Simulation summary

compound  space group  case  method  remark  energy of substitution [eV]
Ga5In3P2As6  P1  substitutional Mg impurity at the In site (site 3 of 3), 1 in 6  DFT-HSE06  doubtful: it includes the strain energy of another functional's geometry  0.3
zircon-type VBiO4  -  substitutional Ca impurity at the Bi site, 1 in 6  PET-MAD-S 1.6 (machine-learned potential)  -  -3.6
AgAl  R-3m  Sn substituting for Al (next to 3 Ag and 9 Al), 1 in 16  DFT-PBEsol  -  0.6
Sc2Co3Al  R-3m  Cd substituting for Al, 1 in 4  DFT-HSE06  doubtful: it includes the strain energy of another functional's geometry  -7.9
In2GaAlN4  P-42m  Sn substituting for Ga, 1 in 4  optB86b-vdW  doubtful: it includes the strain energy of another functional's geometry  1.6
ZrCuGe2  P4/nmm  As substituting for Ge (4-fold site), 1 in 16  DFT-PBEsol  -  -0.5
Ir6InAl  P4/mmm  Co substituting for Ir (next to 4 In and 8 Ir), 1 in 24  DFT-r2SCAN  -  0.3
RhAgTe4  P2/m  Cu substituting for Ag, 1 in 4  optPBE-vdW  doubtful: it includes the strain energy of another functional's geometry  -0.1
delta-Pd2Al3  P-3m1  Zn substituting for Pd, 1 in 18  DFT-PBEsol  -  1.8
Al2BaO4  P6_322  substitutional Sc impurity at the Al site, 1 in 12  DFT-HSE06  -  -0.2
TaCuSrS4  P2_1/m  substitutional Mg impurity at the Cu site, 1 in 4  DFT-r2SCAN  -  -0.4
2H-SnS2  P-3m1  substitutional Br impurity at the S site, 1 in 18  LAK  doubtful: it includes the strain energy of another functional's geometry  0.3
Lu2SiO5  P2_1/c  substitutional H impurity at the O site (site 2 of 5), 1 in 20  DFT-HSE06  -  6.7
Cd4ZnSe2Te3  C2  Sb substituting for Te (site 3 of 3), 1 in 9  DFT-r2SCAN  -  1.8
Mg5Sr  P6/mmm  substitutional Ca impurity at the Sr site, 1 in 12  TM  doubtful: it includes the strain energy of another functional's geometry  0.2
Mg3TaIr4  P4/mmm  Pt substituting for Ir, 1 in 16  PET-OMat-S (machine-learned potential)  -  -0.5
stannite Cu2HgSiTe4  I-42m  Mo substituting for Si, 1 in 5  SevenNet-l3i5 (machine-learned potential)  -  1.6
ZrLa2SrO6  R3  substitutional Ti impurity at the Zr site, 1 in 4  DFT-HSE06  -  1.2
SnSi5C6  Cm  substitutional In impurity at the Si site (site 2 of 5), 1 in 15  MACE-MPA-0 (machine-learned potential)  -  2.1
Ca2Ag4ZnAl3  P-4m2  Pb substituting for Ag (site 3 of 3), 1 in 16  DFT (LDA)  doubtful: it includes the strain energy of another functional's geometry  0.0
AlGaAsSb  P3m1  substitutional Bi impurity at the Sb site (next to 4 Ga), 1 in 9  MS1  doubtful: it includes the strain energy of another functional's geometry  0.5
gamma-Nb4N3  I4/mmm  substitutional Ir impurity at the Nb site (5-fold site), 1 in 20  DFT-HSE06  doubtful: it includes the strain energy of another functional's geometry  3.7
Cu2SiS3  Cmc2_1  substitutional Bi impurity at the Si site, 1 in 6  DFT (LDA)  doubtful: it includes the strain energy of another functional's geometry  2.3
IrCa4O6  R-3c  substitutional Sb impurity at the Ca site (8-fold site), 1 in 16  DFT-r2SCAN  -  4.8